DFT results

## FePd23Sb12Te12 in R3
DFT-r2SCAN results
remark: the magnetic order is undecided
net magnetic moment: 0.00 μB/atom

## Mo1 N4 Sc3 in I-43m
HSEsol results
net magnetic moment: 0.00 μB/atom

## Al15 Mg2 Sr2 in R-3m
DFT-r2SCAN results
net magnetic moment: 0.00 μB/atom

## Bi1 Br6 Gd1 in C2
r²SCAN+rVV10 results
remark: the magnetic order is undecided
net magnetic moment: 0.88 μB/atom

## Fe3Co4Ge2 in P-3m1
DFT-r2SCAN results
net magnetic moment: 1.57 μB/atom

## Cd1 F6 Sn1 in R-3
r²SCAN+rVV10 results
net magnetic moment: 0.00 μB/atom

## anti-ReO3 copper nitride
DFT-r2SCAN results
net magnetic moment: 0.00 μB/atom

## CsCdAuS2 in Cmme
r²SCANh results
net magnetic moment: 0.00 μB/atom

## Bi31 Ca16 O64 Sb1 in Cm
r²SCAN+rVV10 results
net magnetic moment: 0.00 μB/atom

## tetragonal SiS2 in I-42d
DFT-HSE06 results
net magnetic moment: 0.00 μB/atom

## YTi2N3 in Immm
DFT-r2SCAN results
net magnetic moment: 0.00 μB/atom

## double perovskite barium gadolinium tantalate in I4/m
DFT-r2SCAN results
remark: the magnetic order is undecided
net magnetic moment: 0.70 μB/atom